Simulation summary

A neutral Ge vacancy in BiGeTe3 (R-3) was studied in r2SCAN+rVV10, where its vacancy-induced change in total magnetic moment equals 0.00 μB.

Within DFT-r2SCAN, a neutral Zn vacancy in Sc3Ag2Zn2 (Immm) is found to have a vacancy-induced change in total magnetic moment of 2.51 μB.

Within DFT-r2SCAN, a neutral S vacancy in KBa3SiS3 (I-43m) is found to have a vacancy-induced change in total magnetic moment of 0.11 μB.

Within DFT-r2SCAN, a neutral O vacancy in Sr7LaMnNb15O48 (P1) is found to have a vacancy-induced change in total magnetic moment of 2 μB.

Within r2SCAN+rVV10, a neutral Hg vacancy in Ca2HgSn (Fm-3m) is found to have a vacancy-induced change in total magnetic moment of 0.00 μB.

A neutral S vacancy in CdAlSbS (R3m) was studied in r2SCAN+rVV10, where its vacancy-induced change in total magnetic moment equals 0.00 μB.

Within DFT-r2SCAN, a neutral O vacancy in Ag4ZrO5 (C2/m) is found to have a vacancy-induced change in total magnetic moment of 2.07 μB.

A neutral O vacancy in Sr2CuVO6 (Fm-3m) was studied in DFT-r2SCAN, where its vacancy-induced change in total magnetic moment equals 2 μB.

A neutral O vacancy in LiNb7O12 (P21/c) was studied in DFT-r2SCAN, where its vacancy-induced change in total magnetic moment equals 0.00 μB.

A neutral Te vacancy in Sr4Bi2Te (I-42d) was studied in r2SCAN+rVV10, where its vacancy-induced change in total magnetic moment equals 0.00 μB.

A neutral In vacancy in In2Cr2Ti7N8 (P-3m1) was studied in DFT-r2SCAN, where its vacancy-induced change in total magnetic moment equals 0.29 μB.

Within r2SCAN+rVV10, a neutral Zn vacancy in Na2ZnH2Te (Pmmn) is found to have a vacancy-induced change in total magnetic moment of 0.00 μB.

A neutral O vacancy in Bi2TiO5 (Cmc21) was studied in DFT-r2SCAN, where its vacancy-induced change in total magnetic moment equals 0.00 μB.

A neutral Ca vacancy in Ca2AuAs2 (P-6m2) was studied in DFT-r2SCAN, where its vacancy-induced change in total magnetic moment equals -4.67 μB.

A neutral Al vacancy in Al2Ti4N3 (P-3m1) was studied in DFT-r2SCAN, where its vacancy-induced change in total magnetic moment equals 0.00 μB.

A neutral In vacancy in Zr10Ni4Pt6In6Sb3Te (P1) was studied in DFT-r2SCAN, where its vacancy-induced change in total magnetic moment equals 0.00 μB.